DFT results

LiNbO5Si (C2/c, monoclinic) was studied in r²SCAN, where its CBM effective mass equals 1.40 m0.
Within r²SCAN+rVV10, AlTe4Zn2 (P-42m, tetragonal) is found to have a mean Bader effective charge Q_B of Zn of 0.55 e, a mean Bader effective charge Q_B of Al of 1.98 e and a mean Bader effective charge Q_B of Te of -0.77 e.
Within r²SCAN, CuLa3O2Se3 (Pnma, orthorhombic) is found to have a closest La–O contact distance of 2.32 Å and a closest Cu–Se contact distance of 2.41 Å.
Within r²SCAN, CuLa3Ni3 (Cmcm, orthorhombic) is found to have a closest Ni–Cu contact distance of 2.51 Å, a shortest Ni–Ni distance of 2.54 Å and a closest La–Ni contact distance of 2.83 Å.
Within r²SCAN, Mg7Zr (P-6m2, hexagonal) is found to have a real permittivity ε′ at 633 nm of -13 and an imaginary part of the dielectric constant at a wavelength of 633 nm of 19.
Within r²SCAN, Ca5Au2Cd (I4/mcm) is found to have a colour parameter L* of 89, an a* of -1, a CIELAB b* of 1 and a colour coordinate C* (CIELAB) of 1.
Within r²SCAN, Ti6NbSn (Amm2) is found to have a largest on-site spin moment (sphere-integrated) of 0.84 Bohr magnetons.
BaO11P2Ta2 (R-3m, rhombohedral) was studied in r²SCAN with spin–orbit coupling, where its hole-band spin splitting equals 0.00 meV, its α (VB spin splitting) equals 0.00 eV Å, its CB split-off energy equals 0.44 eV, its magnitude of the conduction-band spin splitting equals 0.00 meV and its spin-splitting parameter α of the conduction band equals 0.00 eV Å.
Within r²SCAN+rVV10, C10H17Cl5ORuS2 (P-1, triclinic) is found to have an electron effective mass m_e* (9° off the b-axis) of 11 m0 and an electron effective mass at 20° from c* of 19 m0.
Within r²SCAN, Ga2PtY5 (I4/mcm, tetragonal) is found to have an atomic volume of 25 Å³/atom.
CuCoV2O7 (P1) was studied in r²SCAN+U, where its shear modulus of elasticity equals 36.6 GPa, its Young's modulus equals 97.5 GPa, its Poisson's ratio equals 0.33, its mass density equals 4.26 g/cm³, its K equals 81.1 GPa and its universal elastic anisotropy index equals 1.6.
Ba3Ga2 (C2/c) was studied in r²SCAN (remark: metallic, and in good metals electrons carry most of the heat), where its Pugh's ductility index (B/G) equals 2.74, its longitudinal elastic wave velocity (v_l) equals 2.56 km/s, its v_t equals 1.27 km/s, its average acoustic velocity equals 1.43 km/s, its Debye temp. equals 127 K and its minimum phonon thermal conductivity equals 0.26 W/mK.